{"formula": "B2AsN", "sg": "P-4m2, no. 115", "case": "+1% biaxial strain in the (001) plane", "xc": "SG4", "remark": "without LO-TO splitting", "maximum zone-center phonon frequency (no LO-TO splitting) [1/cm]": 824}